{"formula": "LiSrP", "sg": "P6₃/mmc", "xc": "ensemble Monte Carlo (on r2SCAN's valleys corrected by HSE06)", "fall of the electrons' velocity between the field of its maximum and twice that field [%]": 19, "maximum drift velocity of electrons [10⁷ cm/s]": 0.92, "field at which electrons reach 90% of their maximum velocity [kV/cm]": 150, "electron mobility along the field by Monte Carlo [cm²/(V s)]": 83, "mean energy of electrons at 100 kV/cm [eV]": 0.061, "mean velocity of electrons over their first 50 nm at 100 kV/cm [10⁷ cm/s]": 0.62}
{"formula": "Tl₃TaS₂", "sg": "R3m", "xc": "rev-vdW-DF2", "magnetic moment [μB per atom]": 0.0}
{"formula": "BaPbHf₂(BO₃)₄", "sg": "R32", "xc": "r2SCAN", "lattice thermal conductivity in r2SCAN at 300 K in the best direction [W/(m K)]": 1.92}
{"formula": "NaAcO₂", "sg": "P2₁/c", "case": "temperature: 300", "xc": "Boltzmann equation in PET-MAD, on a structure that the potential relaxed and DFT didn't", "share of the lattice thermal conductivity that is tunnelling between modes at 300 K by the Boltzmann equation in a learned potential [%]": 37.00, "share of the heat-carrying phonons' scattering that is by four-phonon collisions at 300 K by the Boltzmann equation in a learned potential [%]": 16.0, "free path beyond which half of the heat is carried at 300 K by the Boltzmann equation in a learned potential [nm]": 4.2, "lattice thermal conductivity along a at 300 K by the Boltzmann equation in a learned potential [W/(m K)]": 1.18, "lattice thermal conductivity along b at 300 K by the Boltzmann equation in a learned potential [W/(m K)]": 0.91, "lattice thermal conductivity along c at 300 K by the Boltzmann equation in a learned potential [W/(m K)]": 1.33}